DFT results

1. α-cristobalite SiO2(101) with 4.9 single silanols per nm², band of the torsion of OH bonded to Si (one mode per cell) at the reacting site before the step Hf-O-H* + GaMe3 → Hf-O-GaMe2* + CH4 (earlier: HfCl4 binds at O-H and loses Cl as HCl, then H2O replaces the grafted group's Cl with OH, releasing HCl (three times)), 1.6 nm² cell: r²SCAN+rVV10 (remark: not checked against measurements) per-cell infrared absorption intensity for light polarized normal to the surface 24 km/mol
2. clean Si(100)-p(2×2) with buckled dimers, band of the symmetric C-H stretch of CH2 bonded to C and N (the higher in wavenumber of 2 such; one mode per cell) at the reacting site after the step Hf(NEtMe)4 → Hf(NEtMe)3* + NEtMe*, lateral cell size 1.2 nm²: rev-vdW-DF2 (remark: not checked against measurements; the product may have lower forms) per-cell infrared absorption intensity for light polarized normal to the surface 0.6 km/mol